Computed values

Task: estimate the r²SCAN result for C4 Si3 Ti1 in P3m1 (+2.4% strain along the [1-100] axis, no transverse cell relaxation).
Answer: calculated band gap 1.2 eV

Task: estimate the PBEsol result for the aluminum phosphide AlP in I4/m (under 1 GPa pressure).
Answer: volume 16 Å³ per atom

Q: What does SCAN give for hexagonal close-packed Zr (+1.5% [11-20]/[0001] shear strain)?
A: The density of states within about 0.2 eV of the Fermi level is 0.938 states/eV per atom and the mean Fermi velocity is 3.294 10⁵ m/s.

Task: estimate the r²SCAN result for the cobalt platinum nickel silicide CoPt2NiSi2 in R3m.
Answer: volume 14 Å³ per atom